DFT results

## PtAu (R-3m)
DFT (r2SCAN) results
plasma frequency: 6.92 eV
Fermi-surface rms average of v_F: 8.12 ×10⁵ m/s
ρλ: 8.52 ×10⁻¹⁶ Ω m²
smallest intraband plasma frequency: 6.02 eV
largest principal value of ω_p: 7.34 eV
ρ_0λ along the best axis: 7.31 ×10⁻¹⁶ Ω m²

## Ni4IrZn3 (Pmma)
DFT (r2SCAN) results
plasma frequency: 2.45 eV
Fermi-surface rms average of v_F: 1.92 ×10⁵ m/s
ρλ: 17.9 ×10⁻¹⁶ Ω m²
smallest intraband plasma frequency: 1.76 eV
largest principal value of ω_p: 3.29 eV
ρ_0λ along the best axis: 10.3 ×10⁻¹⁶ Ω m²

## monoclinic Ba₂PdAs₂ (C2/m)
r²SCAN+rVV10 results
plasma frequency: 1.99 eV
Fermi-surface rms average of v_F: 3.13 ×10⁵ m/s
ρλ: 44.3 ×10⁻¹⁶ Ω m²
smallest intraband plasma frequency: 0.90 eV
largest principal value of ω_p: 3.07 eV
ρ_0λ along the best axis: 21.9 ×10⁻¹⁶ Ω m²

## CaCu5-type LaCu5 (P6/mmm)
DFT (r2SCAN) results
plasma frequency: 5.06 eV
Fermi-surface rms average of v_F: 4.98 ×10⁵ m/s
ρλ: 10.4 ×10⁻¹⁶ Ω m²
smallest intraband plasma frequency: 4.08 eV
largest principal value of ω_p: 6.59 eV
ρ_0λ along the best axis: 6.64 ×10⁻¹⁶ Ω m²

## CaCoRu2B2 (Cmmm)
DFT (r2SCAN) results
plasma frequency: 3.29 eV
Fermi-surface rms average of v_F: 3.30 ×10⁵ m/s
ρλ: 17.2 ×10⁻¹⁶ Ω m²
smallest intraband plasma frequency: 2.91 eV
largest principal value of ω_p: 3.47 eV
ρ_0λ along the best axis: 15.0 ×10⁻¹⁶ Ω m²

## SrMg3Ge2 (C2/m)
DFT (r2SCAN) results
plasma frequency: 2.56 eV
Fermi-surface rms average of v_F: 4.56 ×10⁵ m/s
ρλ: 37.1 ×10⁻¹⁶ Ω m²
smallest intraband plasma frequency: 1.22 eV
largest principal value of ω_p: 3.12 eV
ρ_0λ along the best axis: 26.5 ×10⁻¹⁶ Ω m²

## orthorhombic Sr₃Au₇Ge₄ (Imm2)
DFT (r2SCAN) results
plasma frequency: 3.51 eV
Fermi-surface rms average of v_F: 6.04 ×10⁵ m/s
ρλ: 25.2 ×10⁻¹⁶ Ω m²
smallest intraband plasma frequency: 2.86 eV
largest principal value of ω_p: 4.42 eV
ρ_0λ along the best axis: 16.5 ×10⁻¹⁶ Ω m²

## tetragonal Sc₃Ru₂Rh (P4/mmm)
DFT (r2SCAN) results
plasma frequency: 6.10 eV
Fermi-surface rms average of v_F: 6.64 ×10⁵ m/s
ρλ: 9.36 ×10⁻¹⁶ Ω m²
smallest intraband plasma frequency: 5.92 eV
largest principal value of ω_p: 6.19 eV
ρ_0λ along the best axis: 8.93 ×10⁻¹⁶ Ω m²

## monoclinic Ca₃Zn₃In (C2/m)
DFT (r2SCAN) results
plasma frequency: 3.47 eV
Fermi-surface rms average of v_F: 4.29 ×10⁵ m/s
ρλ: 19.6 ×10⁻¹⁶ Ω m²
smallest intraband plasma frequency: 2.78 eV
largest principal value of ω_p: 4.43 eV
ρ_0λ along the best axis: 13.1 ×10⁻¹⁶ Ω m²

## tetragonal MnNi₅Si (P4/mmm)
DFT (r2SCAN) results
plasma frequency: 4.52 eV
Fermi-surface rms average of v_F: 3.34 ×10⁵ m/s
ρλ: 10.1 ×10⁻¹⁶ Ω m²
smallest intraband plasma frequency: 4.42 eV
largest principal value of ω_p: 4.56 eV
ρ_0λ along the best axis: 10.0 ×10⁻¹⁶ Ω m²

## orthorhombic RhIrB (Fdd2)
DFT (r2SCAN) results
plasma frequency: 2.80 eV
Fermi-surface rms average of v_F: 2.01 ×10⁵ m/s
ρλ: 14.4 ×10⁻¹⁶ Ω m²
smallest intraband plasma frequency: 2.60 eV
largest principal value of ω_p: 3.09 eV
ρ_0λ along the best axis: 13.2 ×10⁻¹⁶ Ω m²

## Au2Zn (Cmcm)
DFT (r2SCAN) results
plasma frequency: 7.49 eV
Fermi-surface rms average of v_F: 12.5 ×10⁵ m/s
ρλ: 11.2 ×10⁻¹⁶ Ω m²
smallest intraband plasma frequency: 6.84 eV
largest principal value of ω_p: 7.93 eV
ρ_0λ along the best axis: 10.1 ×10⁻¹⁶ Ω m²

## orthorhombic ZrNi (Pnma)
DFT (r2SCAN) results
plasma frequency: 3.24 eV
Fermi-surface rms average of v_F: 3.47 ×10⁵ m/s
ρλ: 17.7 ×10⁻¹⁶ Ω m²
smallest intraband plasma frequency: 2.71 eV
largest principal value of ω_p: 3.70 eV
ρ_0λ along the best axis: 14.1 ×10⁻¹⁶ Ω m²

## MgPd4Ga2Al (R-3m)
DFT (r2SCAN) results
plasma frequency: 6.84 eV
Fermi-surface rms average of v_F: 9.19 ×10⁵ m/s
ρλ: 10.3 ×10⁻¹⁶ Ω m²
smallest intraband plasma frequency: 5.73 eV
largest principal value of ω_p: 7.33 eV
ρ_0λ along the best axis: 9.14 ×10⁻¹⁶ Ω m²

## tetragonal SrScPd₂Al (I-4m2)
DFT (r2SCAN) results
plasma frequency: 3.84 eV
Fermi-surface rms average of v_F: 4.37 ×10⁵ m/s
ρλ: 15.6 ×10⁻¹⁶ Ω m²
smallest intraband plasma frequency: 3.55 eV
largest principal value of ω_p: 3.98 eV
ρ_0λ along the best axis: 14.6 ×10⁻¹⁶ Ω m²

## hexagonal SrAuAl (P-6m2)
DFT (r2SCAN) results
plasma frequency: 5.54 eV
Fermi-surface rms average of v_F: 7.27 ×10⁵ m/s
ρλ: 12.4 ×10⁻¹⁶ Ω m²
smallest intraband plasma frequency: 4.92 eV
largest principal value of ω_p: 5.82 eV
ρ_0λ along the best axis: 12.2 ×10⁻¹⁶ Ω m²

## monoclinic Ba₂Ga₂Ge₂P (C2/m)
DFT (r2SCAN) results
plasma frequency: 2.95 eV
Fermi-surface rms average of v_F: 6.32 ×10⁵ m/s
ρλ: 40.1 ×10⁻¹⁶ Ω m²
smallest intraband plasma frequency: 1.23 eV
largest principal value of ω_p: 4.73 eV
ρ_0λ along the best axis: 17.1 ×10⁻¹⁶ Ω m²

## orthorhombic Sr₃Cu₂Zn₉ (Immm)
DFT (r2SCAN) results
plasma frequency: 4.79 eV
Fermi-surface rms average of v_F: 6.27 ×10⁵ m/s
ρλ: 14.7 ×10⁻¹⁶ Ω m²
smallest intraband plasma frequency: 3.89 eV
largest principal value of ω_p: 5.53 eV
ρ_0λ along the best axis: 11.6 ×10⁻¹⁶ Ω m²

## AuSn4Te5 (I4/mmm)
r²SCAN+rVV10 results
plasma frequency: 3.76 eV
Fermi-surface rms average of v_F: 7.08 ×10⁵ m/s
ρλ: 25.5 ×10⁻¹⁶ Ω m²
smallest intraband plasma frequency: 3.08 eV
largest principal value of ω_p: 4.83 eV
ρ_0λ along the best axis: 16.8 ×10⁻¹⁶ Ω m²

## Zr3Ni2Si4 (C2/m)
DFT (r2SCAN) results
plasma frequency: 2.59 eV
Fermi-surface rms average of v_F: 3.30 ×10⁵ m/s
ρλ: 26.1 ×10⁻¹⁶ Ω m²
smallest intraband plasma frequency: 2.35 eV
largest principal value of ω_p: 2.98 eV
ρ_0λ along the best axis: 20.4 ×10⁻¹⁶ Ω m²

## trigonal Ta₃VC₂As₂ (P3m1)
DFT (r2SCAN) results
plasma frequency: 4.59 eV
Fermi-surface rms average of v_F: 5.54 ×10⁵ m/s
ρλ: 13.4 ×10⁻¹⁶ Ω m²
smallest intraband plasma frequency: 4.46 eV
largest principal value of ω_p: 4.84 eV
ρ_0λ along the best axis: 12.8 ×10⁻¹⁶ Ω m²

## tetragonal PtZnIn₄ (P4/mmm)
DFT (r2SCAN) results
plasma frequency: 6.86 eV
Fermi-surface rms average of v_F: 11.2 ×10⁵ m/s
ρλ: 12.3 ×10⁻¹⁶ Ω m²

## LaPt2Ga3 (Cmcm)
DFT (r2SCAN) results
plasma frequency: 3.55 eV
Fermi-surface rms average of v_F: 5.13 ×10⁵ m/s
ρλ: 21.6 ×10⁻¹⁶ Ω m²
smallest intraband plasma frequency: 2.91 eV
largest principal value of ω_p: 3.94 eV
ρ_0λ along the best axis: 18.0 ×10⁻¹⁶ Ω m²

## monoclinic Ir₂Sn₃ (C2/c)
DFT (r2SCAN) results
plasma frequency: 2.65 eV
Fermi-surface rms average of v_F: 4.12 ×10⁵ m/s
ρλ: 32.3 ×10⁻¹⁶ Ω m²
smallest intraband plasma frequency: 2.42 eV
largest principal value of ω_p: 2.94 eV
ρ_0λ along the best axis: 27.0 ×10⁻¹⁶ Ω m²